DFT results

## O at the (11-21)[1-100] symmetric tilt grain boundary in hcp Ru, one solute atom per 0.84 nm²
r²SCAN results
remark: this method missed its lab check
segregation energy at the most stable site, relative to an interstitial site in bulk Ru (negative = favorable segregation): -0.60 eV